DFT results

Within DFT-r2SCAN, Ti2TaC3 in Pnma is found to have a surface energy of the lowest termination of the easiest face at the C-rich limit of 1.69 J/m² and a work function of the lowest termination of the easiest face at the C-rich limit of 3.86 eV.
Within DFT-r2SCAN, Y5Al3C4 in C2/m (rich: C) is found to have a surface energy of the lowest termination of the easiest face at the C-rich limit of 0.89 J/m² and a work function of the lowest termination of the easiest face at the C-rich limit of 3.58 eV.
Y3CBi in Pm-3m (rich: C) was studied in DFT-r2SCAN, where its surface energy of the lowest termination of the easiest face at the C-rich limit equals 0.43 J/m².
Ti5Al2C3 in R-3m (rich: C) was studied in DFT-PBEsol, where its surface energy of the lowest termination of the easiest face at the C-rich limit equals 1.53 J/m² and its work function of the lowest termination of the easiest face at the C-rich limit equals 4.28 eV.
Zr2TaC3 in Pnma was studied in DFT-r2SCAN, where its surface energy of the lowest termination of the easiest face at the C-rich limit equals 1.57 J/m² and its work function of the lowest termination of the easiest face at the C-rich limit equals 3.43 eV.
Within DFT-r2SCAN, Ti4AlC3 in P63/mmc is found to have a surface energy of the lowest termination of the easiest face at the C-rich limit of 1.50 J/m² and a work function of the lowest termination of the easiest face at the C-rich limit of 4.30 eV.
Zr3GaC2 in P63/mmc (rich: C) was studied in DFT-PBEsol, where its surface energy of the lowest termination of the easiest face at the C-rich limit equals 1.66 J/m² and its work function of the lowest termination of the easiest face at the C-rich limit equals 4.50 eV.
Within DFT-r2SCAN, Ti3NbC2 in R-3m is found to have a surface energy of the lowest termination of the easiest face at the C-rich limit of 1.98 J/m² and a work function of the lowest termination of the easiest face at the C-rich limit of 4.59 eV.
Within DFT-PBEsol, V3CAs in Cmcm (rich: C) is found to have a surface energy of the lowest termination of the easiest face at the C-rich limit of 1.52 J/m².
Ta4NbC4 in I4/m was studied in DFT-r2SCAN, where its surface energy of the lowest termination of the easiest face at the C-rich limit equals 1.96 J/m² and its work function of the lowest termination of the easiest face at the C-rich limit equals 3.66 eV.
Within DFT-r2SCAN, ZrNb2C2 in R-3m (rich: C) is found to have a surface energy of the lowest termination of the easiest face at the C-rich limit of 2.13 J/m² and a work function of the lowest termination of the easiest face at the C-rich limit of 4.02 eV.
Within DFT-r2SCAN, Hf2Mo2C3 in C2/m is found to have a surface energy of the lowest termination of the easiest face at the C-rich limit of 1.96 J/m² and a work function of the lowest termination of the easiest face at the C-rich limit of 3.77 eV.
rock-salt tantalum carbide was studied in DFT-r2SCAN, where its surface energy of the lowest termination of the easiest face at the C-rich limit equals 1.61 J/m² and its work function of the lowest termination of the easiest face at the C-rich limit equals 3.58 eV.
Within DFT-r2SCAN, Hf4InC3 in P63/mmc is found to have a surface energy of the lowest termination of the easiest face at the C-rich limit of 0.90 J/m² and a work function of the lowest termination of the easiest face at the C-rich limit of 4.20 eV.
V5GaC2 in Immm was studied in DFT-r2SCAN, where its surface energy of the lowest termination of the easiest face at the C-rich limit equals 2.55 J/m².
Mg2Ti5C3 in R-3m was studied in DFT-r2SCAN, where its surface energy of the lowest termination of the easiest face at the C-rich limit equals 0.88 J/m² and its work function of the lowest termination of the easiest face at the C-rich limit equals 4.24 eV.
Zr3Al3C5 in P63/mmc was studied in DFT-r2SCAN, where its surface energy of the lowest termination of the easiest face at the C-rich limit equals 1.60 J/m² and its work function of the lowest termination of the easiest face at the C-rich limit equals 4.34 eV.
Within DFT-r2SCAN, Ti4TaC4 in C2/m (rich: C) is found to have a surface energy of the lowest termination of the easiest face at the C-rich limit of 2.41 J/m².
Within DFT-r2SCAN, Mo2Ga2C in P63/mmc is found to have a surface energy of the lowest termination of the easiest face at the C-rich limit of 1.47 J/m² and a work function of the lowest termination of the easiest face at the C-rich limit of 4.43 eV.